Simulation summary

Within DD-PBE0 on HSE06 geometries, Hg_Ga in wurtzite GaN (charge 0, spin 1/2, about Cs symmetry, nucleus: Ga with 4 N at 1.92 to 1.96 Å, 5.18 Å from the atom with the most spin, mean of 2 alike) is found to have a quadrupole coupling eQVzz/h of ⁶⁹Ga of -6.84 MHz and a net spin on the atom (in its Voronoi cell) of 0.004 electrons. The (Mg_Ga + H_i) complex in zinc blende GaAs (defect charge of 0) was studied in r²SCAN, where its Bader charge of Ga (mean over 3 atoms 4.3 Å from the defect's centre) equals 0.67 e, its Bader charge of As (mean over 2 atoms 4.4 Å from the defect's centre) equals -0.67 e, its Bader charge of Ga (mean over 2 atoms 4.5 Å from the defect's centre) equals 0.66 e and its Bader charge of As (one atom 5.8 Å from the defect's centre) equals -0.67 e. The reaction Te(C2H5)2(g) → TeC2H5* + C2H5* (dissociative adsorption; TeC2H5 goes to the Ga atom and C2H5 to the P atom) at two bonded surface atoms (bare Ga and bare P) on clean GaP(110) surface (computational cell spanning 1.25 nm^2) was studied in r2SCAN+rVV10 (remark: its k-points omit Γ, so the gap may be too wide), where its highest occupied level of the slab (before the step, relative to vacuum) equals -5.79 eV and its lowest unoccupied level of the slab (before the step, relative to vacuum) equals -3.92 eV. Within r²SCAN, O_N in alpha-Si3N4 (P31c) (Wyckoff position 6c, coordinated by 3 Si at an average distance of 1.73 Å) (remark: this charge state isn't settled) is found to have a Bader charge of the O atom (defect charge -3) of -1.73 e. Within PBE0-D3(BJ)//ωB97X-D3(BJ), the gas-phase dissociative ionization e⁻ + S(OH)(OtBu) → S(OH)⁺ + OtBu + 2 e⁻ (remark: not checked against measurements) is found to have a thermochemical threshold energy at 0 K of 12.06 eV. Sn on Hf's site next to interstitial O in monoclinic HfO2 (P21/c) (charge -1, spin 1/2, about C1 symmetry, nucleus: Hf with 8 O at 2.06 to 2.32 Å, 2.1 Å from the atom with the most spin) was studied in DD-PBE0 on HSE06 geometries (remark: this charge is never the stable one), where its net spin on the atom (in its Voronoi cell) equals -0.015 electrons. Within transition-state theory on r2SCAN+rVV10, the etch step (*O)3SiF + HCl(g) → (*O)2SiClF + *OH (HCl breaking the Si-O back bond) on α-quartz SiO2(10-10) at 7.6 vicinal silanol groups/nm² (lateral cell size: 1.31 nm²) (remark: this method missed its lab check on barriers) is found to have a log10 of the rate of crossing the barrier in s⁻¹ (from the gas at 1 Torr, per free site, 25 °C) of -24.8, a log10 of the rate of crossing the barrier in s⁻¹ (from the gas at 1 Torr, per free site, 250 °C) of -13.3, a log10 of the rate of crossing the barrier in s⁻¹ (from the gas at 1 Torr, per free site, 600 °C) of -7.2, a log10 of the rate constant of crossing the barrier in s⁻¹ (from the adsorbed state, 25 °C) of -23.1, a log10 of the rate constant of crossing the barrier in s⁻¹ (from the adsorbed state, 250 °C) of -8.2 and a log10 of the rate constant of crossing the barrier in s⁻¹ (from the adsorbed state, 600 °C) of -0.2. Dissolved Na in ZrSi2 (Cmcm) (rich limits set by the pure elements or spontaneous vacancies, ignoring other compounds) was studied in RPBE on r2SCAN geometries (remark: not checked against measurements), where its equilibrium activation energy of diffusion as an interstitial, from its most stable site (Zr-rich) equals 4.32 eV and its equilibrium activation energy of diffusion as an interstitial, from its most stable site (Si-rich) equals 3.93 eV. Within r2SCAN+rVV10, the reaction O-InMe2* + H2O → O-InMe(OH)* + CH4 (co-reactant's ligand exchange; following O-H* + InMe3 → O-InMe2* + CH4; the grafted In is bonded to one O and one OH of the surface) on hydroxylated α-Al2O3(0001), with 15.3 bridging OH per nm² (computational cell spanning 1.37 nm^2) is found to have a length of the new In-O bond in the product of 2.11 Å. Within r²SCAN, an O atom (bonded to 2 Ga and 2 Zn; 3.61 Å from the defect) at interstitial H (charge -1; as a hydroxyl; nearest metals Zn at 2.3 Å, Ga at 2.4 Å, Ga at 2.5 Å, Zn at 2.6 Å and Ga at 3.3 Å) in amorphous ternary oxide containing gallium and zinc in a mole ratio of 2 to 1 (remark: such values missed their lab check; a learned potential made the glass; it may ionize in a larger cell; metals trap two of the electrons) is found to have a quadrupole coupling C_Q of ¹⁷O of 4.04 MHz and a field-gradient asymmetry η of 0.53. The 17 O atoms (those within 4 Å of the defect) at an O vacancy with one H 2.7 Å away (charge -1; as H on metal; the missing O was bonded to 2 In and 1 Zn; the metals nearest to the vacant site are Zn at 1.7 Å, In at 1.7 Å, In at 2.3 Å, Zn at 3.2 Å and In at 3.3 Å) in a-InGaZnO4 (low density, 5.53 g/cc) was studied in r²SCAN (remark: not checked against measurements; a learned potential made the glass; metals trap two of the electrons, and in HSE06 such forms are almost never as stable as charge +1; without the cell's charged background, about 0.2 eV higher per unit of positive charge), where its mean initial-state O 1s binding-energy shift (relative to the same atoms without the defect) equals -0.19 eV. A surface O atom (bonded to 5 La; 3.4 Å below the adsorbate-free surface's top heavy atom) beside the adsorbed product of the step O-H* + O-AlMe2* → (O)2AlMe* + CH4 (earlier: AlMe3 monomer binds at O-H and loses Me as CH4) on hydroxylated h-La2O3(0001) with 10.0 OH nm⁻² (surface concentration Γ = 0.83 nm⁻²) was studied in HSE06 ΔSCF on r2SCAN+rVV10 geometries (remark: its lab check passed, but had no case like this; one of several forms of this termination; the surface is metastable, as it has a lower form; the product may have lower forms; a little less sure, as it converged slowly), where its core-level O 1s binding energy (from the vacuum level of the adsorbate-free surface, calibrated to one measured line) equals 531.53 eV. Mn_Pb in tetragonal perovskite PbTiO3 was studied in r²SCAN (remark: this charge state isn't settled), where its local moment on the Mn atom (charge 0, in its PAW sphere) equals 3.23 μB. Within HSE06, the (Ge_Y + V_O) complex in cubic Y2O3 (Ia-3) (charge 0, spin 1/2, on the Y site with 6 O at a mean 2.28 Å, about C1 symmetry, nucleus: O with 3 Y at 2.14 to 2.23 Å, 3.0 Å from the atom with the most spin) (remark: this charge is never the stable one) is found to have a principal ¹⁷O hyperfine value (smallest in size) of -24.4 MHz, a principal ¹⁷O hyperfine value (middle in size) of -24.6 MHz, a principal ¹⁷O hyperfine value (largest in size) of -42.1 MHz and a core-polarization part of the isotropic ¹⁷O hyperfine coupling of 4.43 MHz. Within r²SCAN, an O atom (bonded to 3 In and 1 Ga; to 2 In and 1 Ga without the defect; 3.33 Å from the defect) at interstitial H (charge -1; as a hydroxyl; nearest metals In at 2.7 Å, In at 2.9 Å, Ga at 3.1 Å, Ga at 3.2 Å and In at 3.2 Å) in amorphous multicomponent oxide with In, Ga and Zn cations in a mole ratio of 1:2:1 (remark: such values missed their lab check; a learned potential made the glass; metals trap two of the electrons, and in HSE06 such forms are almost never as stable as charge +1; includes a lasting rearrangement of the glass) is found to have a quadrupole coupling C_Q of ¹⁷O of 2.51 MHz and a field-gradient asymmetry η of 0.87. Within PBEsol (partly with r2SCAN force constants) + T-matrix and Boltzmann transport, Na on C's site in 3C-SiC (F-43m) (charge +2, 1 unpaired electron, Na relaxed off the site, no free-carrier scattering, 1e20 defects/cm³) (remark: the same calculation in r2SCAN missed its lab check on dopants that give free carriers; leaves out scattering by the defect's spin or reorientation; from a small supercell, whose images affect the defect strongly; rough, as an atom is too loosely held to be harmonic) is found to have a mean phonon-defect scattering rate from the mass change alone (2 THz) of 0.012 ns⁻¹, a mean phonon-defect scattering rate from the mass change alone (3 THz) of 0.065 ns⁻¹, a mean phonon-defect scattering rate from the mass change alone (4 THz) of 0.23 ns⁻¹, a mean phonon-defect scattering rate from the mass change alone (6 THz) of 1.7 ns⁻¹, a mean phonon-defect scattering rate from the mass change alone (8 THz) of 8.2 ns⁻¹ and a mean phonon-defect scattering rate from the mass change alone (12 THz) of 5.2 ns⁻¹. Within optB86b-vdW on r2SCAN geometries, Cr migration by the interstitial mechanism in Ta (Im-3m) (remark: the same calculation in r2SCAN missed its lab check) is found to have an energy of the highest saddle above the substitutional guest of 3.53 eV. Within PBEsol+SOC + Landauer transport, Ta at the Σ3 (112) symmetric tilt boundary with a [1-10] tilt axis in fcc iridium (sitting substitutionally on Ir positions, solute excess counted as 5.52 solute atoms per nm²) (remark: the same calculation in r2SCAN missed its lab check on pure metals' clean boundaries; the solute hardly binds there; the solute's site lies off the boundary plane; may not be converged) is found to have a specific resistance added to the clean boundary's of 0.348 fΩ m², a specific resistance of 0.949 fΩ m², a mean electron reflection probability of 64.4 % and a Landauer conductance per area of 0.6781 ×10¹⁵ S/m². O vacancy near the amorphous La2O3/amorphous SiO2 interface (2.9 Å inside amorphous La2O3 from interface 2, site with 4 bonds to La, E_F set at E_V of amorphous La2O3, exchange with O2 molecules) was studied in r²SCAN (remark: one site in one model; includes a wider rearrangement of the stack; the carrier is trapped on other atoms nearby; not converged with the cell's size; not checked against measurements), where its formation energy (charge +1) equals 2.65 eV. the reaction Al(dmap)(CH3)2* → Al(CH3)2* + dmap* on Cu(111) (dmap: 1-dimethylamino-2-propoxide) was studied in rev-vdW-DF2 (remark: this method missed its lab check; DFT didn't follow the whole path), where its activation barrier from the adsorbed reactant equals 1.08 eV and its energy of the transition state relative to the gas-phase reactant equals 0.13 eV. the gas-phase abstraction Mo(PhMe)2 + CH3 → Mo(cyclo[C(CH2)CHCHCHCHCH])(PhMe) + CH4 was studied in ωB97X-D3(BJ), where its activation entropy at 298 K and 1 bar (from separated reactants, doublet path) equals -135.1 J/(mol K) and its zero-point contribution to the activation enthalpy (from separated reactants, doublet path) equals -2.1 kJ/mol. An O atom (bonded to 1 In and 2 Ga at 1.86 to 2.22 Å) in amorphous ternary oxide containing indium and gallium in a mole ratio of 2 to 1 (defect-free quenched configuration #8) was studied in HSE06 on r2SCAN geometries (remark: such values missed their lab check; a learned potential made the glass), where its quadrupole coupling C_Q of ¹⁷O equals 5.17 MHz. Within HSE06, the (Ca_Zr + N_O) complex in monoclinic ZrO2 (P21/c) (charge +2, spin 1/2, on the O site with 3 Zr at a mean 2.09 Å, about C1 symmetry, nucleus: Zr with 7 O at 2.04 to 2.32 Å, 3.12 Å from the atom with the most spin) (remark: the isotropic part is numerically unsure by about 3 MHz; the isotropic part lacks core polarization) is found to have a principal ⁹¹Zr hyperfine value (smallest in size) of -12.2 MHz, a principal ⁹¹Zr hyperfine value (middle in size) of -12.4 MHz and a principal ⁹¹Zr hyperfine value (largest in size) of -18.9 MHz. An O atom (bonded to 2 In and 2 Ga; 3.50 Å from the defect) at an O vacancy (charge +2; the missing O was bonded to 1 In and 2 Ga; nearest metals Ga at 1.9 Å, In at 2.2 Å, Ga at 2.3 Å, Ga at 3.2 Å and Ga at 3.3 Å) in amorphous ternary oxide containing indium and gallium in a mole ratio of 1 to 5 was studied in r²SCAN (remark: not checked against measurements; a learned potential made the glass; without the cell's charged background, about 0.2 eV higher per unit of positive charge; with the core hole its sign may differ), where its initial-state O 1s binding-energy shift (relative to its element's mean in the defect-free film) equals 0.58 eV and its initial-state O 1s binding-energy shift (relative to the same atom without the defect) equals 0.02 eV. Within LAK on r2SCAN geometries, an O atom (bonded to 1 Ga and 2 Zn; to 1 Ga and 3 Zn without the defect; 2.89 Å from the defect) at an O vacancy holding one H (charge +1; as H on metal; the missing O was bonded to 3 Ga; nearest metals Ga at 1.8 Å, Ga at 1.9 Å, Ga at 2.5 Å, Zn at 3.4 Å and Zn at 3.6 Å) in amorphous ternary oxide containing gallium and zinc in a mole ratio of 1 to 2 (remark: such values missed their lab check; a learned potential made the glass; includes a lasting rearrangement of the glass) is found to have a quadrupole coupling C_Q of ¹⁷O of 5.34 MHz. a bilayer of GaSe-type In2SeTe (Se-In-In-Te from the bottom) in AbbA AbbA stacking (sites lettered from the bottom, anions in capitals) was studied in HSE06-D3(BJ) on r2SCAN+rVV10 geometries (remark: not checked against measurements; sensitive to the layer spacing, which this method didn't relax), where its energy relative to AbbA BccB stacking equals 159.48 meV per unit cell. HCl* → Cl* + H* on Cl-precovered Rh(211) (5.6 Cl atoms/nm²) (periodic surface cell of 1.07 square nanometres) was studied in harmonic transition-state theory on optB88-vdW//rev-vdW-DF2 (remark: the same calculation in rev-vdW-DF2 missed its lab check on clean surfaces' barriers; any barrier to entering the layer is left out), where its log10 of the reaction probability per collision from the gas (300 °C, if the layer doesn't block it) equals 0.0. Within HISS, Al on Ti's site in tetragonal SrTiO3 (I4/mcm) (net spin 2 μB at charge +1 and 1 μB at charge 0) (remark: one charge is never the lowest (negative U); depends on the cell's size; may include a distortion of the host itself; such values missed their lab check) is found to have a vertical emission energy if radiative (electron capture at charge +1) of 1.84 eV and a vertical photoionization energy (hole release from charge +1) of 2.21 eV. initially clean Cu2O(111) with 0.8 adsorbed HCl molecules per nm² (in-plane supercell area: 1.24 nm2) was studied in r2SCAN+rVV10 (remark: a rebuilt layer, which a real surface needn't reach; from a provisional projection; its electronic state is in doubt), where its mean H-O ICOHP (added H bonded to 1 O) equals -9.34 eV and its mean H-O bond order ICOBI (added H bonded to 1 O) equals 0.80. Within optB88-vdW//rev-vdW-DF2, AlClF2 on Al-terminated NiAl(100) (remark: the same calculation in rev-vdW-DF2 missed its lab check on binding energies) is found to have a harmonic free energy of adsorption at 10 Pa (200 °C) of -1.49 eV, a harmonic free energy of adsorption at 10 Pa (300 °C) of -1.23 eV and a harmonic free energy of adsorption at 10 Pa (400 °C) of -0.97 eV. Within r²SCAN, Pd_i in c-BN is found to have a distance from the Pd atom to its nearest neighbour, N (charge +3) of 1.89 Å, a distance from the Pd atom to its nearest neighbour, B (charge +2) of 1.88 Å, a distance from the Pd atom to its nearest neighbour, B (charge 0) of 1.86 Å and a distance from the Pd atom to its nearest neighbour, B (charge -2) of 1.76 Å. The recoil ejection of O from the surface of initially bare cubic TaN(100), then modified (added O: 1.3 per nm²) (single trajectory, topmost O bonded to 1 surface Ta atom and given 9.124 eV of kinetic energy along the outward normal, 0.77 nm² supercell, T = 0 K) was studied in r2SCAN molecular dynamics, where its magnetic moment within the O's atomic spheres (at 5.49 fs) equals 0.00 μB, its magnetic moment within the O's atomic spheres (at 12.89 fs) equals 0.92 μB, its magnetic moment within the O's atomic spheres (at 23.46 fs) equals 1.16 μB, its magnetic moment within the O's atomic spheres (at 35.08 fs) equals 1.27 μB and its magnetic moment within the O's atomic spheres (at 51.68 fs) equals 1.31 μB.